Computed values

Calculations on KAgV2F12 (R-3) with r2SCAN meta-GGA yield a ΔE_f of -2.8 eV atom⁻¹. Calculations on RaBi2Te4 (R-3m, no. 166) with r²SCAN+rVV10 yield a ΔE_f of -0.7 eV atom⁻¹.